DFT results

Within r2SCAN meta-GGA, indium interstitial in amorphous Ga2O3 (charge: +3, configurational average over supercells) (remark: a learned potential made the glass) is found to have a Bader charge of In at the start of migration of 1.98 e, a total magnetic moment in the initial state of migration of 0.0 Bohr magnetons, a minimum In–neighbour separation at the beginning of the migration path of 2.08 Å and a lattice strain energy of the amorphous network before the migration jump of 5.00 eV.
An In atom (in C2H6In; bonded to 2 C, and to 3 Pt of the surface) of the adsorbed product of the step InMe3 → InMe2* + Me* on uncovered (111) face of platinum (surface concentration Γ = 0.94 nm⁻²) was studied in r²SCAN on r²SCAN+rVV10 geometries (remark: the program warned about the relaxation's electronic state; the product may have lower forms), where its Bader atomic charge q(In) in the electronic ground state equals 1.13 e, its q_Bader(In) with the core hole (hole charge included) equals 1.36 e and its Bader electrons gained by the adsorbate upon core-hole creation (overestimates the charge transfer) equals 0.72.